## Rb2TiF6 (space group P-3m1)
r2SCAN+rVV10 results
holes' distance to the next band at their edge: 0.05 eV
electrons' least distance to the next band, among the states near their edge: 0.00 eV
holes' least distance to the next band, among the states near their edge: 0.00 eV

## F6InY (space group Pmn21)
r2SCAN+rVV10 results
holes' distance to the next band at their edge: 0.06 eV
electrons' least distance to the next band, among the states near their edge: 2.28 eV
holes' least distance to the next band, among the states near their edge: 0.00 eV
distance from the electrons' edge to the other spin's: 0.00 eV
distance from the holes' edge to the other spin's: 0.00 eV

## Bi3I4LaO4 (space group Amm2)
r2SCAN results
holes' distance to the next band at their edge: 0.21 eV
electrons' least distance to the next band, among the states near their edge: 1.45 eV
holes' least distance to the next band, among the states near their edge: 0.10 eV